Crystal & Case & Method & Remark & Coverage-induced shift of the transition-state energy from its clean-surface value, both relative to the gas phase [eV] \\
\hline
the reaction CH3CH(CH3)OH* → CH3C(CH3)OH* + H* on Ir(111) precovered with 2.5 Me-amd per nm² & 1.61 nm² cell, Me-amd: N,N'-dimethylacetamidinate & RPBE//rev-vdW-DF2 & it binds differently on the clean surface; the clean surface's cell may differ in width & 0.96 \\
reaction TiCpCl3* → TiCpCl2* + Cl* on Al-terminated γ-TiAl(110) precovered with 6.6 H per nm² & supercell area of 1.37 nm² & rev-vdW-DF2 & this method missed its lab check on clean surfaces' barriers; counts from the reactant's rearranged layer; the top may be too high, as its layer is in a higher form than the reactant's; it binds differently on the clean surface; the clean surface's value is doubtful & -0.88 \\
the reaction Si2H6* → 2 SiH3* on Si-terminated IrSi(011) (axes b < a < c) precovered with 5.1 F per nm² & 1.57 nm² cell & RPBE//rev-vdW-DF2 & only an estimate, as no saddle converged; the clean surface's value is doubtful; further bonds break past the saddle & -0.27 \\
the reaction (CH3)3CNH2* → (CH3)3CNH* + H* on Mo(110) precovered with 10.7 F per nm² & 1.12 nm² cell & optB88-vdW//rev-vdW-DF2 & the same calculation in rev-vdW-DF2 missed its lab check on clean surfaces' barriers; the layer has a lower arrangement that the search missed; the layer rearranges into a higher form than its reference, and a lower one may exist & 0.07 \\